| Compound | Case | Functional | Remark | Mo 3d5/2 BE (vs. EF, one-point calibration to experiment) [eV] | Mo 3d5/2 relative binding energy (substrate line set to zero) [eV] |
|---|---|---|---|---|---|
| Mo(110)-(2×1) with 0.5 ML of O in threefold hollow sites | surface Mo atom (bonded to H, O and 10 Mo; 1.1 Å below the adsorbate-free surface's top heavy atom) beside intact adsorbed SiH4, coverage 0.89 per nm² | PBEsol ΔSCF on r2SCAN+rVV10 geometries | its lab check passed, but had no case like this; at best metastable, as a reacted form is lower | 228.00 | 0.11 |